According to r²SCAN, La3YN4 (P2/c) has a gap slope with pressure of -47.1 meV/GPa, a calculated gap slope with log volume of 6.32 eV and a hydrostatic bulk modulus of 134 GPa.
At the r²SCAN level, InS (indium(II) sulfide) (Pnnm) shows a gap slope with pressure of -287 meV/GPa, a calculated gap slope with log volume of 5.69 eV, a calculated least direct gap slope with log volume of 0.88 eV and a hydrostatic bulk modulus of 19.8 GPa.